Calculated properties

| formula | space group | system | method | result |
|---|---|---|---|---|
| trigonal Sc3Rh2PdGa3 | P31m | point defect Rh_Ga^{0}, periodic cell with 27 atoms | optB88-vdW | DOS near EF (about ±0.4 eV) 0.632 states/eV per atom |
| trigonal Y3ScC2Se2 | P3m1 | (11-20) facet, film thickness 5.5 Å | hybrid DFT (HSE06) | surface formation energy 1.50 J m⁻² |
| rhombohedral MgNiO3 | R-3 | point defect H_i^{0}, periodic cell with 40 atoms | DFT (PBEsol) | total spin moment per cell 1 Bohr magnetons; maximum spin magnetic moment on a single atom 0.692 Bohr magnetons |
| monoclinic Hf5ZrN5 | C2/m | point defect V_Hf^{0} (site 3 of 3), vs. pure elements, 33 atoms/cell | DFT (PBEsol) | defect formation energy 3.20 eV |